Simulation summary

r2SCAN+rVV10 gives monoclinic Ba₂SiSe₄ (space group P2₁/m, no. 11) a net spin moment of 0.00 μB/atom.
r2SCAN+U gives monoclinic VFeSiO₅ (space group C2/c, no. 15) an energy change from FM to the most stable non-FM ordering of -136.6 meV per magnetic atom.
r2SCAN+rVV10 predicts that monoclinic Nb₂CoS₄ (space group Pc, no. 7) has a D_calc of 4.93 g/cm3, a crystal binding energy relative to isolated atoms of 5.52 eV atom⁻¹ and a Fermi-level density of states of 0.207 per eV per atom.
r2SCAN+rVV10 predicts that tetragonal TlK₂SbTe₄ (space group I4̄2m, no. 121) has a volume of 36.2 Å^3/atom.
r2SCAN+U predicts that tetragonal TcCrMnO₆ (space group P4₂nm, no. 102) has a shear modulus of elasticity of 114 GPa and a Young's modulus (Y) of 296 GPa.
the RPA on formation and cohesion (on PBEsol's orbitals) predicts that tetragonal In₄Pt (space group P4/mmm, no. 123) (remark: from fcc In) has a compound formation energy from RPA total energies of -0.24 eV atom⁻¹.
r2SCAN meta-GGA gives monoclinic Ni₂AgO₄ (space group P2/m, no. 10) a D_calc of 5.83 g/cm3, a signed distance to the hull of all other phases (positive above) of -6 meV per atom, a crystal binding energy relative to isolated atoms of 4.21 eV atom⁻¹ and a Fermi-level density of states of 0.07 per eV per atom.
r2SCAN meta-GGA predicts that SrPdBi (space group Pnma) has a D_calc of 8.43 g/cm3, a crystal binding energy relative to isolated atoms of 3.55 eV atom⁻¹ and a Fermi-level density of states of 0.57 per eV per atom.
DFT (PBE) gives Sc3Ni3As2P (space group P-62m) a net spin moment of 0.00 μB/atom.
DFT (PBE) predicts that orthorhombic ReW₂Ta (space group Pnma, no. 62) has a formation enthalpy of -0.14 eV atom⁻¹.
r2SCAN meta-GGA gives monoclinic Ni₃Li₂F₁₂ (space group P2, no. 3) a D_calc of 3.85 g/cm3, a signed distance to the hull of all other phases (positive above) of 36 meV per atom and a crystal binding energy relative to isolated atoms of 3.80 eV atom⁻¹.
DFT (PBEsol) predicts that monoclinic Cr₅Lu₇O₁₈ (space group P2₁/c, no. 14) (compare: mixture) has a V0 (PBEsol) of 10.80 Å^3/atom, an E_f (PBEsol) of -2.923 eV atom⁻¹ and a highest PBEsol on-site magnetic moment of 2.23 μ_B.